Calculated properties

| Crystal | Symmetry | System | Method | Remark | Result | experimental value |
|---|---|---|---|---|---|---|
| SnTe | #62 | - | rVV10 | - | incompressibility 24 GPa | SnTe (cubic, Fm-3m): bulk modulus = 43.5 GPa (300 K) |
| VRu | Pm-3m | on the lattice of VFe | PET-OMat-S (machine-learned potential) | - | G_VRH 122.6 GPa; Young's modulus E in the Hill approximation 335.8 GPa; elastic stiffness c11 552.5 GPa; elastic stiffness c12 365.6 GPa; elastic stiffness c44 147.2 GPa; Voigt-Reuss-Hill Poisson ratio ν_VRH 0.369 | - |
| ordered Mg0.25Zn0.75Se | #221 | - | DFT (PBE) | - | isotropic aggregate VP 4.475 km s⁻¹; aggregate shear-wave velocity VS 2.454 km s⁻¹; elastic-constant Debye temperature TD 301.1 K | - |
| Pt5CoSi2Ge | #38 | - | PET-OMat-S (machine-learned potential) | - | volume 14.7 Å³ per atom | - |
| ordered Hf0.5Zr0.5O2 | #4 | +1.2% biaxial strain in the (001) plane | DFT (PBEsol) | - | energy relative to the unstrained structure 4.040 meV per atom; average in-plane stress (tensile positive) 5.102 GPa | - |
| Pb2SnSe3 | #139 | at 4 GPa | PET-OMat-S (machine-learned potential) | - | volume 27.2 Å³ per atom | - |
| forsterite (Mg2SiO4) | #62 | at 1.5 GPa | HSE06@PBE | - | calculated direct gap Eg,dir 6.717 eV | Mg2SiO4 (forsterite, Pnma) at ambient pressure: band gap = 8.4 eV (single crystal) |
| CrB | #63 | +2% uniaxial strain along [010], other dimensions held | r2SCAN+rVV10 | - | DOS near EF (about ±0.2 eV) 0.625 states/eV per atom; average vF 3.512 10⁵ m/s; energy relative to the unstrained structure 6.350 meV per atom; stress along the uniaxial loading direction (positive for tension) 12.13 GPa | - |
| PdCr2RuP4 | P-3m1 | +1.2% biaxial strain in the (0001) plane | MACE-MPA-0 (machine-learned potential) | - | volume 13.3 Å³ per atom | - |
| Si8C5Ge3 | #6 | at 20 GPa | TPSS | - | DOS near EF (about ±0.4 eV) 0.172 states/eV per atom | - |
| B20 CoSi | - | +4.5% shear strain between [001] and [110] | WC | - | energy relative to the unstrained structure 8.593 meV per atom; shear stress σs 5.702 GPa | - |
| BaSrHf2O6 | #123 | -0.8% biaxial strain in the (001) plane | DFT (PBE) | - | out-of-plane strain normal to (001) 0.377 % | - |
| InGaN2 | P3m1 | at 6 GPa | GFN1-xTB (tight binding) | without LO-TO splitting | highest phonon wavenumber at q = 0 (without LO–TO splitting) 510 1/cm | - |
| Ti3Cu2Ag | #59 | - | PW91 | - | DOS near EF (about ±0.4 eV) 0.622 states/eV per atom | - |
| MgCd2PbO4 | #38 | - | DFT (PBE) | doubtful | directionally averaged hole effective mass (harmonic mean) 3.820 m_e | - |
| Ge2ZrSnO6 | #160 | +1% biaxial strain in the (10-10) plane | DFT (PBEsol) | - | volume 14.0 Å³ per atom | - |